Simulation summary

- AgNbZn6 (space group #123): r2SCAN volume 14.9 Å³ per atom
- CoCu2O7Ra2Y (space group #47): r2SCAN+U volume 14.0 Å³ per atom